{"formula": "Cl5MnSc", "sg": "C2/c", "xc": "PBEsol", "density [g/cm³]": 2.408, "mean distance to the nearest neighbour [Å]": 2.364, "lattice constant a [Å]": 9.722, "lattice constant b [Å]": 9.489, "lattice constant c [Å]": 9.573, "β of the conventional cell [°]": 120.1}
{"formula": "thallium gallium telluride", "sg": "Ama2", "xc": "HSE06", "density [g/cm³]": 5.074, "mean distance to the nearest neighbour [Å]": 2.811, "lattice constant a [Å]": 6.752, "lattice constant b [Å]": 14.29, "lattice constant c [Å]": 7.182, "mean distance from the Tl site to its 12 nearest neighbours [Å]": 4.140}
{"formula": "BaSrHgP2", "sg": "Cmc21", "xc": "r2SCAN", "density [g/cm³]": 5.658, "mean distance to the nearest neighbour [Å]": 2.858, "lattice constant a [Å]": 4.422, "lattice constant b [Å]": 17.26, "lattice constant c [Å]": 7.496, "mean distance from the Hg site to its 4 nearest neighbours [Å]": 2.737}
{"formula": "lithium metagermanate", "sg": "Imm2", "xc": "r2SCAN", "density [g/cm³]": 3.569, "mean distance to the nearest neighbour [Å]": 1.802, "lattice constant a [Å]": 3.011, "lattice constant b [Å]": 9.452, "lattice constant c [Å]": 4.398, "mean distance from the Li site to its 3 nearest neighbours [Å]": 1.911, "lab value": "Li2GeO3 (orthorhombic, Cmc21): density = 3.53 g/cm³"}